| crystal | space group | system | method | remark | result |
|---|---|---|---|---|---|
| amorphous SrTiO3 | - | reaction Ti-O + NH3 → Ti-NH2 + H-O of one molecule with one Ti-O bond, lowest found in a search over such bonds | rev-vdW-DF2 on r2SCAN+rVV10 geometries | the same calculation in r2SCAN+rVV10 missed its lab check on reaction energies; a learned potential made the glass; the search is unsure in glasses with a metal; the attacked bond doesn't fully break | ΔrE relative to the infinitely separated molecule and glass, negative if exoergic 0.16 eV |
| the reaction 5 Ti(CH3)2Cp2(g) + 6 SiH3Cl(g) → Ti5Si3(s) + 10 CpH(g) + 3 SiH2Cl2(g) + 5 C2H4(g) + 6 H2(g) | - | - | ωB97M-V with measured sublimation enthalpies and rev-vdW-DF2's formation energy of the solid | this method missed its lab check | ΔHr at 298 K 4.60 eV |
| bulk MgO | Fm-3m | etch reaction MgO(s) + 2 HCl(g) + 2 CH3CN(g) → MgCl2(CH3CN)2(g) + H2O(g) | HSE06-D3(BJ)//r2SCAN+rVV10 | only r2SCAN+rVV10 has a lab check's verdict | overall reaction energy per removed atom -0.27 eV |
| otherwise H-passivated (110) surface of Si | - | band of the umbrella of CH3 bonded to Si (one mode per cell) at the reacting site after the step SiH3CH3(g) → SiH2CH3* + H* (at two bonded surface atoms (bare Si and bare Si)), slab model with a cell area of 1.3 nm² | r2SCAN+rVV10 | not checked against measurements; the product may have lower forms | absolute IR intensity A per cell (E-field perpendicular to the surface) 3.2 km/mol |
| clean, OH-free siloxane surface of α-quartz SiO2(0001) | - | reaction NH3 → NH2* + H* (dissociative adsorption), computational cell spanning 1.44 nm^2 | transition-state theory on rev-vdW-DF2//r2SCAN+rVV10 | r2SCAN+rVV10 missed its lab check on barriers; another bond may react more easily; may be largely strain; the saddle may be that of another motion; this method's largest rise lies between other states | log10 reaction rate (s⁻¹ per free site, from the gas, 1 Torr, 100 °C) -25.1; log10 reaction rate (s⁻¹ per free site, from the gas, 1 Torr, 200 °C) -19.4; log10 reaction rate (s⁻¹ per free site, from the gas, 1 Torr, 300 °C) -15.6; log10 reaction rate (s⁻¹ per free site, from the gas, 1 Torr, 400 °C) -12.9 |
| 2H-MoS2 (space group P63/mmc) with Cl replacing 1.56% of the S atoms (5.8×10²⁰ cm⁻³) | - | bulk layered host, neutral dopants in periodic supercell geometry, lattice held at undoped r2SCAN+rVV10 values, site sym. m, w/o SOC | r2SCAN on r2SCAN+rVV10 geometries | not checked against measurements; another form is close in energy, and other methods may prefer it | E_K − Ec in the undoped host 0.064 eV; change on doping of the K conduction-band valley energy relative to EC 0.023 eV |
| H-covered diamond(111) | - | reaction SiH3(g) + H* → SiH4(g) (abstraction by a radical) at a surface C atom, 0.88 nm² cell | HSE06-D3(BJ)//r2SCAN+rVV10 with a CCSD(T) cluster correction | not checked against measurements | adsorption energy before reaction, E(adsorbed) − E(separated) -0.20 eV; energy change on going from the separated reactants to the separated products 0.50 eV; E_rxn with the gaseous product still adsorbed, relative to the separated reactants 0.34 eV; energy required to desorb the gaseous product 0.16 eV |
| oxygen vacancy (V_O) in amorphous indium tin oxide with In:Sn = 1:1 | - | 12 electron-trapping sites sampled, Fermi level at the CBM | DD-PBE0 | a learned potential made the glass; not checked against measurements | site fraction with stable q = 0 58 %; site fraction with stable q = +2 42 % |
| bixbyite-structure In2O3(111) surface hydroxylated with 3.4 bridge-bonded OH per nm² | - | reaction O-H* + O-GaMe2* → (O)2GaMe* + CH4 (later ligand exchange; following O-H* + GaMe3 → O-GaMe2* + CH4; the grafted Ga is bonded to one O and one OH of the surface), 1.78 nm² simulation cell | ωB97M-V//r2SCAN+rVV10 | not checked against measurements | ΔEr at the best site identified, products at infinite separation 0.61 eV |
| shorted FeCAP made of (001)-oriented Pca21 HfO2 and W(110) electrodes | - | 8 cation planes thick, bcc W strained to fit the film, abrupt single-domain model, polarization counted from cubic fluorite, with 1/2 H added for each outermost cation at its top interface, polarized toward the top interface | PBEsol on r2SCAN+rVV10 geometries | the same calculation in HSE06 missed its lab check | n-type Schottky barrier with polarisation pointing away from the interface 1.59 eV; electron barrier Φe at the interface with positive bound polarization charge 1.91 eV; p-type SBH (polarization away from the interface) 2.80 eV; φBp at the interface where P points from the film into the electrode 2.49 eV |
| reconstructed amorphous Al2O3 with OH | - | recoil ejection of OH from the surface, recoil group: whole OH, direction: outward normal, surface attachment: 1 O-Al bond, depth of group's O below highest atom: 0.41 Å, cell: 1.11 nm², temperature: 0 K | HSE06 on r2SCAN geometries | not checked against measurements; a learned potential made the glass | frozen-geometry removal energy E_rem of neutral OH 6.12 eV |
| splitting of surface-bound CH2CHCH2 into surface-bound CH2CHCH and one hydrogen adatom on the nickel/silicon-terminated (010) face of NiSi (b the shortest axis, c the longest) | - | - | RPBE//rev-vdW-DF2 | - | barrier height from the adsorbed reactant to the transition state 0.80 eV |
| monoclinic BiSbTe3 | P2/m, monoclinic | As_i, ordered phase of the alloy | HSE06 | a lower state may be missing; a further charge may be stable; this method missed its lab check | most positive stable charge state 3 e; lowest thermodynamically stable charge state -1 e |
| cubic AlSb | F-43m, cubic | aluminum recoil atom, PKA bonded to 4 Sb, 144-atom supercell, T = 0 K, recoil about 3° off [100] and 53° from the direction to a bonded neighbor, impact parameter 2.0 Å with the Sb atom 4.7 Å ahead, single trajectory at a PKA energy of 14.3 eV | r2SCAN molecular dynamics | - | PE at 406.83 fs, referenced to the perfect lattice 7.41 eV; PE at 608.71 fs, referenced to the perfect lattice 8.35 eV; PE at 912.68 fs, referenced to the perfect lattice 8.01 eV |
| orthorhombic-phase (100) Hf0.5Zr0.5O2 on top of a-SiO2 | - | Si atom (bonded to 3 O at 1.63 to 1.70 Å and 1 Al at 2.53 Å; bonded to the added Al; at the interface) at an O vacancy with 2 Al in place of Hf and Zr beside it (charge -2; 1.0 Å into the orthorhombic Hf0.5Zr0.5O2 from the interface) in a stack | HSE06 | one small model of the interface; the alloy is an ordered stand-in | IAO partial charge on Si in the ground state 1.16 e |
| Ru(10-10) whose terrace holds 1.1 Cl atoms per nm² | - | etch step *RuCl2 + *Cl → RuCl3(g) (the Ru is an adatom, and takes Cl from the terrace), in-plane supercell area: 0.92 nm2 | rev-vdW-DF2//r2SCAN+rVV10 | not checked against measurements; its electronic state is in doubt; r2SCAN+rVV10's magnetism here may be an artefact; the open-shell product is less sure | reaction energy including product desorption 7.29 eV; E_des(product) 6.86 eV |